[the study of doping limits (r2SCAN+rVV10, against HSE06's band edges)] wurtzite-stannite Ag2HgSe4Sn: depth of the n-type pinning level below the bottom of the conduction band = -0.22 eV, p-type Fermi level limit above E_v = 0.17 eV
[r2SCAN] lanthanum nickel ruthenium silicide (La4NiRu2Si) in Pm, No. 6, (001) facet (remark: on the second side of (001), C next to La, H to La and Ru): CH4 dissociation barrier starting from the gas-phase molecule at the r2SCAN level = 0.58 eV, ΔE‡_diss(CH4*, r²SCAN) = 0.70 eV, E_TS(CH4 dissociation, r²SCAN) = 0.58 eV